| compound | space group | case | method | remark | result |
|---|---|---|---|---|---|
| quartz (O2Si) | P3221 | Pt_i, ground-state configuration in each charge state | hybrid DFT (HSE06) | not checked against measurements | lowest principal value of the elastic dipole (positive if it expands the crystal) (charge 0) 0.7 eV; middle principal value of the elastic dipole (positive if it expands the crystal) (charge 0) 6.1 eV; highest principal value of the elastic dipole (positive if it expands the crystal) (charge 0) 7.9 eV |
| low-density a-InGaZnO4 model with ρ = 5.24 g·cm⁻³ | - | O atom (bonded to 2 In and 1 Ga at 1.84 to 2.38 Å), quenched sample no. 8, free of defects | r²SCAN with semicore states | such values missed their lab check; a learned potential made the glass | quadrupole coupling C_Q of ¹⁷O 5.10 MHz |